Simulation summary

According to r²SCAN+rVV10, Ni on As's site in monoclinic As2Se3 [P21/c] (on the 4e site with 3 Se neighbours at a mean 2.42 Å) (remark: this charge state isn't settled) has a dNN(Ni–Se) at q = +1 of 2.33 Å and a displacement of Ni from the lattice site in charge state +1 of 0.49 Å.